Q: What does HSE06 give for Ti2ZrSe2Te4 in P3m1 (-1.6% biaxial strain in the (0001) plane)?
A: The density of electronic states g(E) within roughly 0.2 eV on either side of the Fermi level is 0.184 states/eV per atom.